{"formula": "lone Cu atom on a substrate-free pristine 1T-SnS2 single layer", "xc": "RPBE on r2SCAN+rVV10 geometries", "remark": "not checked against measurements", "E_b for penetration through the sheet, from the landing site [eV]": 2.16}
{"formula": "Fe/1H-TaS2 monolayer with one upper-face S monovacancy (one Fe atom, no substrate)", "xc": "RPBE on rev-vdW-DF2 geometries", "remark": "not checked against measurements", "energy barrier for penetration through the sheet from above, measured from the landing site [eV]": 1.88, "penetration barrier from below, relative to the landing site [eV]": 1.97}
{"formula": "lone Sb atom on a substrate-free pristine 1T-TiS2 single layer", "xc": "r2SCAN+rVV10", "remark": "not checked against measurements; assumes that the spin changes freely", "E_b for penetration through the sheet, from the landing site [eV]": 3.29}
{"formula": "lone molybdenum atom on a free-standing one-layer 1T-HfS2 membrane with two S vacancies, one in each face and as near each other as possible", "xc": "rev-vdW-DF2 on r2SCAN+rVV10 geometries", "remark": "not checked against measurements; assumes that the spin changes freely", "E_b for penetration through the sheet, from the landing site [eV]": 1.41}
{"formula": "one Ru atom on free-standing monolayer h-BN with a divacancy", "xc": "r2SCAN+rVV10", "remark": "not checked against measurements; the saddle is unconfirmed; assumes that the spin changes freely; leaving the opening costs more", "E_b for penetration through the sheet, from the landing site [eV]": 0.98}
{"formula": "one Na atom on free-standing monolayer GaS with one S vacancy in the upper face", "xc": "r2SCAN+rVV10", "remark": "not checked against measurements", "energy barrier for penetration through the sheet from above, measured from the landing site [eV]": 3.14, "penetration barrier from below, relative to the landing site [eV]": 3.27}
{"formula": "Al/1H-MoSe2 free-standing monolayer with one Se2 double vacancy, both Se atoms of a column removed (one Al atom)", "xc": "r2SCAN+rVV10", "remark": "not checked against measurements", "E_b for penetration through the sheet, from the landing site [eV]": 1.43, "out-of-plane migration barrier through the layer, starting at the deepest site [eV]": 1.54}
{"formula": "lone Sn atom on a substrate-free pristine 1T-HfSe2 single layer", "xc": "r2SCAN+rVV10", "remark": "not checked against measurements; may not be converged; assumes that the spin changes freely", "E_b for penetration through the sheet, from the landing site [eV]": 3.50}